According to HSE06 on r2SCAN geometries, a Zn atom (bonded to 4 O at 1.95 to 2.07 Å) in amorphous In-Zn oxide (In:Zn = 1:3) (defect-free, quenched sample 7) (remark: such values missed their lab check; a learned potential made the glass) has a ⁶⁷Zn NQCC (C_Q) of -21.1 MHz.
According to HSE06 on r2SCAN geometries, a Zn atom (bonded to 5 O at 1.92 to 2.35 Å) in a-InGaZnO (In:Ga:Zn = 5:1:3) (defect-free quenched configuration #5) (remark: such values missed their lab check; a learned potential made the glass) has a ⁶⁷Zn NQCC (C_Q) of -18.1 MHz.
According to r2SCAN meta-GGA, a Zn atom (bonded to 4 O at 1.94 to 2.03 Å) (the lower in coupling of 2 such) in non-crystalline Ga-Zn oxide of metal composition Ga:Zn = 1:5 (defect-free quenched configuration #5) (remark: such values missed their lab check; a learned potential made the glass) has a ⁶⁷Zn NQCC (C_Q) of 18.3 MHz and an asymmetry parameter of the nuclear quadrupole interaction of 0.50.
According to r2SCAN meta-GGA, a Zn atom (bonded to 3 O; to 4 O without the defect; 2.44 Å from the defect) at an O vacancy holding one H (charge +1; as H on metal; the missing O was bonded to 2 Ga and 1 Zn; nearest metals Ga at 2.1 Å, Zn at 2.4 Å, Ga at 2.5 Å, Ga at 2.6 Å and Zn at 3.2 Å) in non-crystalline Ga-Zn oxide of metal composition Ga:Zn = 2:1 (remark: such values missed their lab check; a learned potential made the glass) has a ⁶⁷Zn NQCC (C_Q) of 53.5 MHz and an asymmetry parameter of the nuclear quadrupole interaction of 0.37.
According to HSE06 on r2SCAN geometries, a Zn atom (bonded to 4 O; 3.93 Å from the defect) at an O vacancy holding one H (charge -1; as H on metal; the missing O was bonded to 2 Ga and 1 Zn; nearest metals Zn at 1.7 Å, Ga at 1.7 Å, Ga at 2.1 Å, Zn at 3.4 Å and Ga at 3.5 Å) in amorphous Ga-Zn oxide (Ga:Zn = 1:1) (remark: such values missed their lab check; a learned potential made the glass; metals trap two of the electrons) has a ⁶⁷Zn NQCC (C_Q) of -12.4 MHz.
At the HSE06 on r2SCAN geometries level, a Zn atom (bonded to 4 O; 3.44 Å from the defect) at an O vacancy (charge +2; the missing O was bonded to 4 In; nearest metals In at 2.3 Å, In at 2.5 Å, In at 2.7 Å, In at 2.8 Å and Zn at 3.1 Å) in amorphous In-Zn oxide (In:Zn = 1:1) (remark: such values missed their lab check; a learned potential made the glass; includes a lasting rearrangement of the glass) shows a ⁶⁷Zn NQCC (C_Q) of 16.8 MHz.
At the r2SCAN meta-GGA level, a Zn atom (bonded to 4 O; 2.10 Å from the defect) at an O vacancy holding one H (charge +1; as H on metal; the missing O was bonded to 1 Ga and 2 Zn; nearest metals Ga at 1.7 Å, Zn at 2.0 Å, Zn at 2.1 Å, Ga at 3.0 Å and Zn at 3.4 Å) in non-crystalline Ga-Zn oxide of metal composition Ga:Zn = 1:2 (remark: such values missed their lab check; a learned potential made the glass) shows a ⁶⁷Zn NQCC (C_Q) of 29.1 MHz and an asymmetry parameter of the nuclear quadrupole interaction of 0.52.
According to HSE06 on r2SCAN geometries, a Zn atom (bonded to 5 O at 1.96 to 2.48 Å) in non-crystalline Ga-Zn oxide of metal composition Ga:Zn = 5:1 (defect-free quenched configuration #6) (remark: such values missed their lab check; a learned potential made the glass) has a ⁶⁷Zn NQCC (C_Q) of 19.1 MHz.
At the HSE06 on r2SCAN geometries level, a Zn atom (bonded to 5 O; to 6 O without the defect; 2.72 Å from the defect) at an O vacancy with one H 2.6 Å away (charge -1; as H on metal; the missing O was bonded to 2 In and 2 Zn; the metals nearest to the vacant site are In at 1.6 Å, In at 1.9 Å, Zn at 2.6 Å, Zn at 2.7 Å and Zn at 2.9 Å) in a-InGaZnO (In:Ga:Zn = 5:1:6) (remark: such values missed their lab check; a learned potential made the glass; it may ionize in a larger cell; metals trap two of the electrons, and in HSE06 such forms are almost never as stable as charge +1) shows a ⁶⁷Zn NQCC (C_Q) of -24.2 MHz.
At the r2SCAN meta-GGA level, a Zn atom (bonded to 4 O; 3.93 Å from the defect) at an O vacancy (charge 0; the missing O was bonded to 2 In and 2 Zn; nearest metals In at 1.7 Å, Zn at 2.1 Å, Zn at 2.4 Å, In at 2.6 Å and Zn at 3.2 Å) in non-crystalline In-Zn oxide of metal composition In:Zn = 1:2 (remark: such values missed their lab check; a learned potential made the glass; it may ionize in a larger cell) shows a ⁶⁷Zn NQCC (C_Q) of 22.4 MHz and an asymmetry parameter of the nuclear quadrupole interaction of 0.26.
According to r2SCAN meta-GGA, a Zn atom (bonded to 4 O; 3.82 Å from the defect) at an O vacancy (charge 0; the missing O was bonded to 4 Zn; nearest metals Zn at 1.7 Å, Zn at 1.8 Å, Zn at 1.9 Å, Zn at 2.1 Å and Zn at 3.2 Å) in non-crystalline In-Zn oxide of metal composition In:Zn = 1:5 (remark: such values missed their lab check; a learned potential made the glass; it may ionize in a larger cell) has a ⁶⁷Zn NQCC (C_Q) of 25.3 MHz and an asymmetry parameter of the nuclear quadrupole interaction of 0.61.
At the LAK on r2SCAN geometries level, a Zn atom (bonded to 4 O; 3.84 Å from the defect) at an O vacancy with one H 3.7 Å away (charge -1; as H on metal; the missing O was bonded to 1 In and 2 Zn; the metals nearest to the vacant site are Zn at 1.7 Å, In at 1.8 Å, Zn at 1.8 Å, Zn at 3.0 Å and In at 3.4 Å) in non-crystalline In-Zn oxide of metal composition In:Zn = 2:1 (remark: such values missed their lab check; a learned potential made the glass; it may ionize in a larger cell; metals trap two of the electrons, and in HSE06 such forms are almost never as stable as charge +1) shows a ⁶⁷Zn NQCC (C_Q) of -29.6 MHz.
According to LAK on r2SCAN geometries, a Zn atom (bonded to 4 O; 3.73 Å from the defect) at interstitial H (charge -1; as a hydroxyl; nearest metals Ga at 2.4 Å, Ga at 2.4 Å, In at 3.0 Å, In at 3.0 Å and Zn at 3.3 Å) in amorphous In-Ga-Zn oxide (In:Ga:Zn = 3:1:1) (remark: such values missed their lab check; a learned potential made the glass; metals trap two of the electrons, and in HSE06 such forms are almost never as stable as charge +1; includes a lasting rearrangement of the glass) has a ⁶⁷Zn NQCC (C_Q) of -13.1 MHz.
At the LAK on r2SCAN geometries level, a Zn atom (bonded to 4 O; to 5 O without the defect; 3.82 Å from the defect) at interstitial H (charge -1; as H on metal; nearest metals Zn at 1.7 Å, Zn at 1.7 Å, Ga at 2.9 Å, Zn at 3.1 Å and Ga at 3.4 Å) in a-InGaZnO (In:Ga:Zn = 1:3:6) (remark: such values missed their lab check; a learned potential made the glass; usually not the lowest form at this charge) shows a ⁶⁷Zn NQCC (C_Q) of 51.1 MHz.
At the r2SCAN meta-GGA level, a Zn atom (bonded to 5 O; to 4 O without the defect; 3.35 Å from the defect) at an O vacancy holding two H (charge 0; as two H on metals; the missing O was bonded to 3 In; nearest metals In at 1.8 Å, In at 2.2 Å, In at 2.3 Å, In at 3.1 Å and In at 3.3 Å) in non-crystalline In-Zn oxide of metal composition In:Zn = 5:1 (remark: such values missed their lab check; a learned potential made the glass; includes a lasting rearrangement of the glass) shows a ⁶⁷Zn NQCC (C_Q) of 18.1 MHz and an asymmetry parameter of the nuclear quadrupole interaction of 0.70.
At the HSE06 on r2SCAN geometries level, a Zn atom (bonded to 5 O at 2.00 to 2.24 Å) in non-crystalline InGaZnO4 formed by cooling at 3 kelvin per picosecond (defect-free quenched configuration #6) (remark: such values missed their lab check; a learned potential made the glass) shows a ⁶⁷Zn NQCC (C_Q) of -11.6 MHz.
At the LAK on r2SCAN geometries level, a Zn atom (bonded to 5 O; 3.32 Å from the defect) at two interstitial H from a split H2 (charge 0; as one H on metal and a hydroxyl; the metals nearest to either H are Zn at 1.7 Å, Zn at 1.8 Å, Zn at 2.2 Å, In at 2.6 Å and In at 2.8 Å) in a-InGaZnO (In:Ga:Zn = 2:1:3) (remark: such values missed their lab check; a learned potential made the glass) shows a ⁶⁷Zn NQCC (C_Q) of -19.8 MHz.
According to r2SCAN meta-GGA, a Zn atom (neighbours O at 1.93, 1.95 and 2.18 Å; H at 1.60 Å; nearest metal Zn at 2.82 Å; 1.6 Å from the defect) at interstitial H (charge -1; as H on metal; nearest metals Zn at 1.6 Å, Zn at 1.8 Å, In at 2.6 Å, Ga at 3.1 Å and Ga at 3.4 Å) in a-InGaZnO (In:Ga:Zn = 2:3:1) (remark: such values missed their lab check; a learned potential made the glass; usually not the lowest form at this charge; includes a lasting rearrangement of the glass) has a ⁶⁷Zn NQCC (C_Q) of 29.2 MHz and an asymmetry parameter of the nuclear quadrupole interaction of 0.38.
According to HSE06 on r2SCAN geometries, a Zn atom (bonded to 5 O; 3.32 Å from the defect) at interstitial H (charge -1; as a hydroxyl; nearest metals Ga at 2.5 Å, In at 2.7 Å, In at 2.8 Å, In at 3.2 Å and Ga at 3.2 Å) in a-InGaZnO (In:Ga:Zn = 1:4:1) (remark: such values missed their lab check; a learned potential made the glass; metals trap two of the electrons, and in HSE06 such forms are almost never as stable as charge +1) has a ⁶⁷Zn NQCC (C_Q) of -13.2 MHz.
At the HSE06 on r2SCAN geometries level, a Zn atom (bonded to 4 O; 3.74 Å from the defect) at an O vacancy with one H 3.4 Å away (charge -1; as H on metal; the missing O was bonded to 1 Ga and 2 Zn; the metals nearest to the vacant site are Zn at 1.6 Å, Zn at 1.7 Å, Zn at 2.1 Å, Zn at 2.2 Å and Zn at 3.3 Å) in a-InGaZnO (In:Ga:Zn = 1:1:4) (remark: such values missed their lab check; a learned potential made the glass; it may ionize in a larger cell; metals trap two of the electrons, and in HSE06 such forms are almost never as stable as charge +1; includes a lasting rearrangement of the glass) shows a ⁶⁷Zn NQCC (C_Q) of -22.9 MHz.
According to HSE06 on r2SCAN geometries, a Zn atom (bonded to 4 O; 3.92 Å from the defect) at an O vacancy with one H 2.5 Å away (charge -1; as H on metal; the missing O was bonded to 2 In and 1 Ga; the metals nearest to the vacant site are In at 1.4 Å, Ga at 1.6 Å, In at 2.2 Å, In at 3.2 Å and In at 3.5 Å) in a-InGaZnO (In:Ga:Zn = 10:1:1) (remark: such values missed their lab check; a learned potential made the glass; metals trap two of the electrons, and in HSE06 such forms are almost never as stable as charge +1) has a ⁶⁷Zn NQCC (C_Q) of 16.7 MHz.
According to LAK on r2SCAN geometries, a Zn atom (bonded to 4 O; 3.16 Å from the defect) at interstitial H (charge -1; as H on metal; nearest metals Ga at 1.6 Å, Zn at 2.1 Å, In at 2.8 Å, Zn at 3.0 Å and Zn at 3.2 Å) in amorphous In-Ga-Zn oxide (In:Ga:Zn = 1:2:1) (remark: such values missed their lab check; a learned potential made the glass; usually not the lowest form at this charge) has a ⁶⁷Zn NQCC (C_Q) of 30.7 MHz.